When Cr on Ga's site in beta-Ga2O3 (C2/m) (octahedral Ga site, neutral, 3 unpaired electrons) is calculated with DFT (r2SCAN), the off-center displacement of Cr is 0.05 angstrom.